First-principles data

Calculations on adsorbed atomic N on the (100) surface of Cu (Fm-3m) (unreconstructed, with the step along [011], on the vicinal (9 -1 1) surface with terraces 11.4 Å wide, one N per 7.6 Å of step) with r2SCAN+rVV10 on rescaled PBEsol geometries (remark: not checked against measurements) yield an energy gain on moving from the preferred terrace site to the preferred step site (positive if more stable at the step) of -0.07 eV, a step energy change Δβ per unit length (N moved from terrace to step) of 9 meV/Å, a log₁₀(θ_step/θ_terrace) for the most favorable step and terrace sites in the dilute Boltzmann limit at 25 °C of -1.2, a log₁₀(θ_step/θ_terrace) for the most favorable step and terrace sites in the dilute Boltzmann limit at 200 °C of -0.7 and a log₁₀(θ_step/θ_terrace) for the most favorable step and terrace sites in the dilute Boltzmann limit at 400 °C of -0.5.